reaction MoO2(acac)2(g) + 15/16 (CH3)3CNH2(g) → Mo(s) + 19/8 CH3CCC(CH3)O(g) + 15/16 CH3CN(g) + 29/8 H2O(g), acac: acetylacetonate
functional: optB88-vdW//rev-vdW-DF2
remark: this method missed its lab check, putting depositions too far uphill
electronic reaction energy: 8.45 eV
reaction free energy with each gas at 1 bar (200 °C): 3.76 eV
reaction free energy with each gas at 1 bar (300 °C): 2.86 eV
reaction free energy with each gas at 1 bar (400 °C): 1.97 eV

reaction NbF5(g) + 2 SiCl4(g) + 13/2 H2(g) → NbSi2(s) + 8 HCl(g) + 5 HF(g)
functional: rev-vdW-DF2
remark: this method missed its lab check, putting depositions too far uphill
electronic reaction energy: 8.99 eV
reaction free energy with each gas at 1 bar (200 °C): 6.68 eV
reaction free energy with each gas at 1 bar (300 °C): 6.13 eV
reaction free energy with each gas at 1 bar (400 °C): 5.59 eV

reaction Rh(hfac)(CO)2(g) → RhF3(s) + 4 C(s) + CHF3(g) + 2 CO2(g), hfac: hexafluoroacetylacetonate
functional: RPBE//rev-vdW-DF2
remark: this method missed its lab check, putting depositions too far uphill
electronic reaction energy: -1.55 eV
reaction free energy with each gas at 1 bar (200 °C): -2.60 eV
reaction free energy with each gas at 1 bar (300 °C): -2.80 eV
reaction free energy with each gas at 1 bar (400 °C): -3.00 eV

reaction TiCpCl3(g) + 4 Al(CH3)3(g) → Al3Ti(s) + AlCl3(g) + 17/5 CpH(g) + 103/10 H2(g)
functional: rev-vdW-DF2
remark: this method missed its lab check, putting depositions too far uphill
electronic reaction energy: 6.60 eV
reaction free energy with each gas at 1 bar (200 °C): 0.88 eV
reaction free energy with each gas at 1 bar (300 °C): 0.03 eV
reaction free energy with each gas at 1 bar (400 °C): -0.84 eV

reaction RuCp2(g) + 25 O3(g) → Ru(s) + 10 CO2(g) + 25 O2(g) + 5 H2O(g)
functional: optB88-vdW//rev-vdW-DF2
remark: this method missed its lab check, putting depositions too far uphill
electronic reaction energy: -86.98 eV
reaction free energy with each gas at 1 bar (200 °C): -96.23 eV
reaction free energy with each gas at 1 bar (300 °C): -98.27 eV
reaction free energy with each gas at 1 bar (400 °C): -100.25 eV

the reaction 15/4 Cu(s) + SiH4(g) → 1/4 Cu15Si4(s) + 2 H2(g)
functional: r2SCAN+rVV10//rev-vdW-DF2
remark: not checked against measurements
electronic reaction energy: -0.60 eV
reaction free energy with each gas at 1 bar (200 °C): -1.19 eV
reaction free energy with each gas at 1 bar (300 °C): -1.30 eV
reaction free energy with each gas at 1 bar (400 °C): -1.42 eV

reaction 13/2 [Al(N(CH3)2)3]2(g) + 12 Ti(CH3)Cl3(g) → Ti3Al(s) + 12 Al(N(CH3)2)2(CH3)(g) + 9 TiCl4(g) + 15/2 HN(CH3)2(g) + 15/2 CH3NCH2(g)
functional: optB88-vdW//rev-vdW-DF2
remark: this method missed its lab check, putting depositions too far uphill
electronic reaction energy: 24.82 eV
reaction free energy with each gas at 1 bar (200 °C): 8.58 eV
reaction free energy with each gas at 1 bar (300 °C): 5.40 eV
reaction free energy with each gas at 1 bar (400 °C): 2.26 eV

reaction Ti(CH3)2Cp2(g) + 2 SiH2Cl2(g) → TiSi2(s) + 12/5 CpH(g) + 4/5 H2(g) + 4 HCl(g)
functional: RPBE//rev-vdW-DF2
remark: this method missed its lab check, putting depositions too far uphill
electronic reaction energy: 3.56 eV
reaction free energy with each gas at 1 bar (200 °C): 0.66 eV
reaction free energy with each gas at 1 bar (300 °C): 0.12 eV
reaction free energy with each gas at 1 bar (400 °C): -0.41 eV

the reaction MoO2Br2(g) + 3 SiH3CH3(g) → MoSi2(s) + SiBr2(g) + 2 CO(g) + 15/2 H2(g) + CH3(g)
functional: r2SCAN+rVV10//rev-vdW-DF2
remark: this method missed its lab check, putting depositions too far uphill
electronic reaction energy: 6.39 eV
reaction free energy with each gas at 1 bar (200 °C): 1.20 eV
reaction free energy with each gas at 1 bar (300 °C): 0.30 eV
reaction free energy with each gas at 1 bar (400 °C): -0.60 eV

the reaction 5 Mo((CH3)3CN)2(N(CH3)2)2(g) + 3 SiCl4(g) → Mo5Si3(s) + 10 CH3C(CH2)CH3(g) + 10 CH3NCH2(g) + 4 H2(g) + 5 N2(g) + 12 HCl(g)
functional: r2SCAN+rVV10//rev-vdW-DF2
remark: this method missed its lab check, putting depositions too far uphill
electronic reaction energy: 28.00 eV
reaction free energy with each gas at 1 bar (200 °C): 0.65 eV
reaction free energy with each gas at 1 bar (300 °C): -4.27 eV
reaction free energy with each gas at 1 bar (400 °C): -9.19 eV

reaction 1/3 Rh(s) + HI(g) → 1/3 RhI3(s) + 1/2 H2(g)
functional: optB88-vdW//rev-vdW-DF2
remark: not checked against measurements
electronic reaction energy: -0.85 eV
reaction free energy with each gas at 1 bar (200 °C): -0.37 eV
reaction free energy with each gas at 1 bar (300 °C): -0.28 eV
reaction free energy with each gas at 1 bar (400 °C): -0.19 eV

reaction 6 AlH3(N(CH3)3)(g) + 1/2 [ScCl3]2(g) → Al3Sc(s) + 3 AlCl(g) + 6 N(CH3)3(g) + 9 H2(g)
functional: rev-vdW-DF2
remark: this method missed its lab check, putting depositions too far uphill
electronic reaction energy: 4.68 eV
reaction free energy with each gas at 1 bar (200 °C): -2.60 eV
reaction free energy with each gas at 1 bar (300 °C): -4.01 eV
reaction free energy with each gas at 1 bar (400 °C): -5.42 eV

reaction 3 Rh(CH2CHCH2)(CO)2(g) + 8 SiH3Cl(g) → Rh3Si4(s) + 3 CH3CHCH2(g) + 4 SiCl2(g) + 6 CO(g) + 21/2 H2(g)
functional: r2SCAN+rVV10//rev-vdW-DF2
remark: this method missed its lab check, putting depositions too far uphill
electronic reaction energy: 2.86 eV
reaction free energy with each gas at 1 bar (200 °C): -5.19 eV
reaction free energy with each gas at 1 bar (300 °C): -6.73 eV
reaction free energy with each gas at 1 bar (400 °C): -8.28 eV

reaction 2 Ni(iPr-dad)2(g) + 2 SiHCl3(g) → Ni2Si(s) + 2 iPr-dad(g) + SiCl4(g) + 2 CH3CHCH2(g) + 2 CH2CCH2(g) + 4 HCN(g) + 4 H2(g) + 2 HCl(g), iPr-dad: 1,4-diisopropyl-1,4-diazabutadiene
functional: RPBE//rev-vdW-DF2
remark: this method missed its lab check, putting depositions too far uphill
electronic reaction energy: 8.74 eV
reaction free energy with each gas at 1 bar (200 °C): -2.92 eV
reaction free energy with each gas at 1 bar (300 °C): -5.00 eV
reaction free energy with each gas at 1 bar (400 °C): -7.08 eV

the reaction Ni(CH2CHCH2)Cp(g) + 6 SiH2I2(g) → NiSi2(s) + CpH(g) + 4 SiHI3(g) + CH3CHCH2(g) + 3 H2(g)
functional: RPBE//rev-vdW-DF2
remark: this method missed its lab check, putting depositions too far uphill
electronic reaction energy: -1.92 eV
reaction free energy with each gas at 1 bar (200 °C): -2.76 eV
reaction free energy with each gas at 1 bar (300 °C): -2.94 eV
reaction free energy with each gas at 1 bar (400 °C): -3.13 eV

the reaction 17/3 NiAl(s) + NiCp(NO)(g) → 4/3 Ni5Al3(s) + 1/3 Al2O3(s) + AlN(s) + 15/4 C(s) + 5/4 CH4(g)
functional: optB88-vdW//rev-vdW-DF2
remark: this method missed its lab check, putting depositions too far uphill
electronic reaction energy: -9.89 eV
reaction free energy with each gas at 1 bar (200 °C): -9.52 eV
reaction free energy with each gas at 1 bar (300 °C): -9.44 eV
reaction free energy with each gas at 1 bar (400 °C): -9.35 eV

reaction 7 NiSi2(s) + Ni(CO)4(g) → 8 NiSi(s) + 2 SiO2(s) + 4 SiC(s)
functional: rev-vdW-DF2
remark: this method missed its lab check, putting depositions too far uphill
electronic reaction energy: -14.94 eV
reaction free energy with each gas at 1 bar (200 °C): -12.99 eV
reaction free energy with each gas at 1 bar (300 °C): -12.59 eV
reaction free energy with each gas at 1 bar (400 °C): -12.20 eV

reaction Cu(hfac)(vtms)(g) + 7/3 [AlH(CH3)2]3(g) → CuAl2(s) + Al(hfac)(CH3)2(g) + 4 Al(CH3)3(g) + vtms(g) + 7/2 H2(g), hfac: hexafluoroacetylacetonate, vtms: vinyltrimethylsilane, SiC5H12
functional: r2SCAN+rVV10//rev-vdW-DF2
remark: this method missed its lab check, putting depositions too far uphill
electronic reaction energy: 0.73 eV
reaction free energy with each gas at 1 bar (200 °C): -3.76 eV
reaction free energy with each gas at 1 bar (300 °C): -4.61 eV
reaction free energy with each gas at 1 bar (400 °C): -5.46 eV

reaction 2/3 Ru3(CO)12(g) + Si3H8(g) → Ru2Si3(s) + 8 CO(g) + 4 H2(g)
functional: r2SCAN+rVV10//rev-vdW-DF2
remark: this method missed its lab check, putting depositions too far uphill
electronic reaction energy: 3.01 eV
reaction free energy with each gas at 1 bar (200 °C): -4.01 eV
reaction free energy with each gas at 1 bar (300 °C): -5.34 eV
reaction free energy with each gas at 1 bar (400 °C): -6.65 eV

reaction Ir(CH2CHCH2)3(g) → Ir(s) + 3 CH2CCH2(g) + 3/2 H2(g)
functional: rev-vdW-DF2
remark: this method missed its lab check, putting depositions too far uphill
electronic reaction energy: 3.36 eV
reaction free energy with each gas at 1 bar (200 °C): 0.15 eV
reaction free energy with each gas at 1 bar (300 °C): -0.41 eV
reaction free energy with each gas at 1 bar (400 °C): -0.97 eV

reaction Rh(C2H4)2(acac)(g) + 9 O2(g) → Rh(s) + 9 CO2(g) + 11/2 H2(g) + 2 H2O(g), acac: acetylacetonate
functional: rev-vdW-DF2
remark: this method missed its lab check, putting depositions too far uphill
electronic reaction energy: -35.90 eV
reaction free energy with each gas at 1 bar (200 °C): -40.28 eV
reaction free energy with each gas at 1 bar (300 °C): -41.03 eV
reaction free energy with each gas at 1 bar (400 °C): -41.79 eV

reaction TiCpCl3(g) + 9/2 [AlH(CH3)2]2(g) → TiAl(s) + AlCp(g) + 6 Al(CH3)3(g) + AlCl3(g) + 9/2 H2(g)
functional: r2SCAN+rVV10//rev-vdW-DF2
remark: this method missed its lab check, putting depositions too far uphill
electronic reaction energy: 5.45 eV
reaction free energy with each gas at 1 bar (200 °C): 0.28 eV
reaction free energy with each gas at 1 bar (300 °C): -0.70 eV
reaction free energy with each gas at 1 bar (400 °C): -1.67 eV

reaction 2 Co(CH2CHCH2)(CO)3(g) + 1/2 Si2Cl6(g) + 5/2 H2(g) → Co2Si(s) + 3/2 CH3CHCH2(g) + 3/4 C2H4(g) + 6 CO(g) + 3 HCl(g)
functional: RPBE//rev-vdW-DF2
remark: this method missed its lab check, putting depositions too far uphill
electronic reaction energy: 4.25 eV
reaction free energy with each gas at 1 bar (200 °C): -0.45 eV
reaction free energy with each gas at 1 bar (300 °C): -1.38 eV
reaction free energy with each gas at 1 bar (400 °C): -2.30 eV

reaction 1/2 Co2(CO)8(g) + 2 SiH4(g) → CoSi2(s) + 4 CO(g) + 4 H2(g)
functional: RPBE//rev-vdW-DF2
remark: this method missed its lab check, putting depositions too far uphill
electronic reaction energy: 1.40 eV
reaction free energy with each gas at 1 bar (200 °C): -2.27 eV
reaction free energy with each gas at 1 bar (300 °C): -2.96 eV
reaction free energy with each gas at 1 bar (400 °C): -3.65 eV

the reaction Co(acac)3(g) + Al(C2H5)3(g) → CoAl(s) + 15/2 C2H4(g) + 6 CO(g) + 3 H2(g), acac: acetylacetonate
functional: optB88-vdW//rev-vdW-DF2
remark: this method missed its lab check, putting depositions too far uphill
electronic reaction energy: 12.42 eV
reaction free energy with each gas at 1 bar (200 °C): 0.53 eV
reaction free energy with each gas at 1 bar (300 °C): -1.62 eV
reaction free energy with each gas at 1 bar (400 °C): -3.76 eV

reaction Al(CH3CH(CH2)CH3)3(g) + 1/2 [NiCl2]2(g) → Ni(s) + Al(CH3CH(CH2)CH3)Cl2(g) + 2 CH3C(CH2)CH3(g) + H2(g)
functional: RPBE//rev-vdW-DF2
remark: this method missed its lab check, putting depositions too far uphill
electronic reaction energy: -1.87 eV
reaction free energy with each gas at 1 bar (200 °C): -3.82 eV
reaction free energy with each gas at 1 bar (300 °C): -4.17 eV
reaction free energy with each gas at 1 bar (400 °C): -4.52 eV

the reaction 12 Mo(s) + chd(g) → 6 Mo2C(s) + 4 H2(g), chd: 1,3-cyclohexadiene
functional: r2SCAN+rVV10//rev-vdW-DF2
remark: not checked against measurements
electronic reaction energy: -3.10 eV
reaction free energy with each gas at 1 bar (200 °C): -5.63 eV
reaction free energy with each gas at 1 bar (300 °C): -5.95 eV
reaction free energy with each gas at 1 bar (400 °C): -6.29 eV

reaction 31 Ni(Me-amd)2(g) + 12 SiH4(g) → Ni31Si12(s) + 62 CH3NC(CH3)NCH2(g) + 55 H2(g), Me-amd: N,N'-dimethylacetamidinate
functional: rev-vdW-DF2
remark: this method missed its lab check, putting depositions too far uphill
electronic reaction energy: 33.90 eV
reaction free energy with each gas at 1 bar (200 °C): -25.89 eV
reaction free energy with each gas at 1 bar (300 °C): -36.16 eV
reaction free energy with each gas at 1 bar (400 °C): -46.55 eV

reaction Co(tmeda)Cl2(g) + 1/2 SiH2I2(g) → Co(s) + tmeda(g) + 1/2 SiCl2(g) + 1/2 I2(g) + HCl(g), tmeda: tetramethylethylenediamine
functional: RPBE//rev-vdW-DF2
remark: this method missed its lab check, putting depositions too far uphill
electronic reaction energy: 1.10 eV
reaction free energy with each gas at 1 bar (200 °C): -0.01 eV
reaction free energy with each gas at 1 bar (300 °C): -0.21 eV
reaction free energy with each gas at 1 bar (400 °C): -0.41 eV

reaction 2 Co(iPr-dad)2(g) + 9 Al(CH3)3(g) + 49/6 H2(g) → Co2Al9(s) + 76/9 CH3CHCH2(g) + 8 HCN(g) + 77/3 CH4(g), iPr-dad: 1,4-diisopropyl-1,4-diazabutadiene
functional: optB88-vdW//rev-vdW-DF2
remark: this method missed its lab check, putting depositions too far uphill
electronic reaction energy: -3.09 eV
reaction free energy with each gas at 1 bar (200 °C): -17.48 eV
reaction free energy with each gas at 1 bar (300 °C): -20.46 eV
reaction free energy with each gas at 1 bar (400 °C): -23.36 eV

reaction Rh(acac)3(g) + Al(CH3)3(g) → RhAl(s) + 6 C2H4(g) + 6 CO(g) + 3 H2(g), acac: acetylacetonate
functional: r2SCAN+rVV10//rev-vdW-DF2
remark: this method missed its lab check, putting depositions too far uphill
electronic reaction energy: 10.99 eV
reaction free energy with each gas at 1 bar (200 °C): 0.49 eV
reaction free energy with each gas at 1 bar (300 °C): -1.41 eV
reaction free energy with each gas at 1 bar (400 °C): -3.29 eV

reaction RuH2(PF3)4(g) + 18 AlH3(N(CH3)3)(g) → RuAl6(s) + 12 AlH2F(g) + 18 N(CH3)3(g) + 10 H2(g) + 4 PH3(g)
functional: optB88-vdW//rev-vdW-DF2
remark: this method missed its lab check, putting depositions too far uphill
electronic reaction energy: 1.94 eV
reaction free energy with each gas at 1 bar (200 °C): -16.86 eV
reaction free energy with each gas at 1 bar (300 °C): -20.41 eV
reaction free energy with each gas at 1 bar (400 °C): -23.97 eV